DFT results

r2SCAN+rVV10 gives the reaction In-O-H* + ZrCl4 → In-O-ZrCl3* + HCl (next cycle's ligand exchange; following O-H* + InMe3 → O-InMe2* + CH4 and then O-InMe2* + H2O → O-InMe(OH)* + CH4 and then O-InMe(OH)* + H2O → O-In(OH)2* + CH4; the grafted In is bonded to one O and one OH of the surface) on α-cristobalite SiO2(101) with 4.9 single silanols per nm² (1.63 nm² cell) (remark: the starting surface has a lower form) an E_HOMO − E_vac of the slab before the reaction step of -7.62 eV, a slab ε_LUMO referenced to the vacuum level (before reaction) of -2.60 eV and a Δμz per cell at the TS relative to the surface before reaction (z along the outward normal) of -0.65 e Å. r2SCAN+rVV10 predicts that the reaction N-H* + PO(OMe)3 → N-PO(OMe)2* + MeOH (first ligand exchange) on β-phase Si3N4(0001) at coverages of 6.0 NH2 nm⁻² and 6.0 NH nm⁻² (simulation box cross-sectional area: 1.50 nm2) has an energy of the slab's highest occupied state with respect to vacuum after reaction and desorption of any gaseous byproduct of -4.28 eV, an energy of the slab's lowest unoccupied state relative to the vacuum level after reaction and removal of any gas-phase product of -0.47 eV and a Δμz per cell (z outward, surface after the step minus surface before, any gaseous product removed) of -0.03 e Å.